Computed values

Sc2NbVAl4Sb4 in C222, -0.8% biaxial strain in the (010) plane
functional: DFT (PBEsol)
DOS near E_F (about ±0.4 eV): 0.540 states/eV per atom
E_strain: 1.801 meV/atom
mean in-plane normal stress in the tension-positive convention: -1.808 GPa

Ru2CoPtSi8 in R-3m
functional: DFT (PBE)
DOS near E_F (about ±0.4 eV): 0.416 states/eV per atom

MoTiSe3Te in P21/m, -1% strain applied along the [100] axis
functional: rev-vdW-DF2
DOS near E_F (about ±0.4 eV): 0.338 states/eV per atom
E_strain: 0.850 meV/atom
applied uniaxial stress (σ > 0 for tension): -1.226 GPa

V5B2Si in I4/mcm, under biaxial strain of -2% in the (001) plane
functional: TPSS
DOS near E_F (about ±0.4 eV): 0.450 states/eV per atom

TiNi (titanium nickelide) in Pmma, under 9 GPa pressure
functional: DFT-LDA
DOS near E_F (about ±0.4 eV): 1.021 states/eV per atom

VO in I4/mmm, at 4 GPa
functional: RPBE
DOS near E_F (about ±0.4 eV): 0.494 states/eV per atom
largest local magnetic moment (spin contribution): 2.009 μ_B

TaP4 in P4/mmm
functional: DFT-LDA
DOS near E_F (about ±0.4 eV): 0.379 states/eV per atom

ZrTaNb4N6 in P3m1, under biaxial strain of -1.5% in the (0001) plane
functional: DFT (PBEsol)
DOS near E_F (about ±0.4 eV): 0.234 states/eV per atom
E_strain: 11.58 meV/atom
mean in-plane normal stress in the tension-positive convention: -11.61 GPa

Cr5Te8 in P-3m1, at 1 GPa
functional: DFT (PBE)
DOS near E_F (about ±0.4 eV): 0.457 states/eV per atom
DOS spin polarization near E_F: 60.35 %
largest local magnetic moment (spin contribution): 2.978 μ_B

Lu2Ni12P7 in P-6
functional: DFT (PBEsol)
DOS near E_F (about ±0.4 eV): 0.504 states/eV per atom

Ti2W2AlC3 in P3m1, +0.5% biaxial strain in the (0001) plane
functional: SCAN
DOS near E_F (about ±0.4 eV): 0.277 states/eV per atom

V3Te4 in P63/m
functional: DFT (PBE)
DOS near E_F (about ±0.4 eV): 0.748 states/eV per atom

In3B5N8 in P3m1
functional: r2SCAN+D3(BJ)-ATM+SOC
DOS near E_F (about ±0.4 eV): 0.238 states/eV per atom

FePt2Cu in Pmmm, -2% strain applied along the [010] axis
functional: DFT (PBEsol)
DOS near E_F (about ±0.4 eV): 0.736 states/eV per atom
largest local magnetic moment (spin contribution): 3.067 μ_B
E_strain: 2.770 meV/atom
applied uniaxial stress (σ > 0 for tension): -3.148 GPa

ZnMn2Se4 in Fd-3m, +1.5% strain applied along the [001] axis
functional: DFT (PBEsol)
remark: doubtful
DOS near E_F (about ±0.4 eV): 0.516 states/eV per atom
DOS spin polarization near E_F: 28.07 %

NbTi2VS8 in P2/m
functional: DFT-LDA
DOS near E_F (about ±0.4 eV): 0.500 states/eV per atom
DOS spin polarization near E_F: 20.25 %
largest local magnetic moment (spin contribution): 0.680 μ_B

Pd2As in Cmc21, under biaxial strain of -0.75% in the (001) plane
functional: DFT (PBE)
DOS near E_F (about ±0.4 eV): 0.384 states/eV per atom
E_strain: 0.723 meV/atom
mean in-plane normal stress in the tension-positive convention: -1.007 GPa

ordered Cu2Sb0.25As0.75 in Amm2
functional: r2SCAN meta-GGA
DOS near E_F (about ±0.4 eV): 0.302 states/eV per atom

ZrTa3Nb4N8 in P3m1, +0.5% biaxial strain in the (0001) plane
functional: r2SCAN meta-GGA
DOS near E_F (about ±0.4 eV): 0.223 states/eV per atom
E_strain: 1.162 meV/atom
mean in-plane normal stress in the tension-positive convention: 3.690 GPa

ordered SnS1.5Te0.5 in P3m1
functional: rev-vdW-DF2
DOS near E_F (about ±0.4 eV): 0.265 states/eV per atom

TiTaNb5Ru7 in Amm2
functional: DFT (PBE)
DOS near E_F (about ±0.4 eV): 0.851 states/eV per atom

HfVN2 in P4/mmm, ferromagnetic configuration
functional: WC
DOS near E_F (about ±0.4 eV): 0.675 states/eV per atom
DOS spin polarization near E_F: 34.93 %

ordered SnS0.5Se1.5 in P-3m1, at the lattice parameters of Mo2SSe3
functional: PBE+D3(BJ)
DOS near E_F (about ±0.4 eV): 0.555 states/eV per atom

ordered NbWS0.5Se3.5 in P3m1, under 4 GPa pressure
functional: r2SCAN+D3(BJ)
DOS near E_F (about ±0.4 eV): 0.359 states/eV per atom